Calculated properties

crystal, space group, case, theory, remark, work function [eV]
TiV3, Cmcm, "(001) surface, 8.4 Å film", DFT (LDA), -, 4.7
NbWS3Se, Pm, "sheet, 1 layer", HSE06+D3(BJ), doubtful, 5.8
ZnLaSi(11-20), P6_3/mmc, film thickness 6.3 Å, DFT (r2SCAN), -, 3.7
NiDy2BaO5(1 0 0), Immm, film thickness 3.7 Å, DFT (PBEsol), -, 3.0